First-principles data

| Crystal | Space group | Functional | E_f [eV/atom] |
|---|---|---|---|
| In2Ga3N3As2 | R3m | PBEsol | 0.00 |
| KLi2LaP2 | P-3m1 | PBEsol | -0.90 |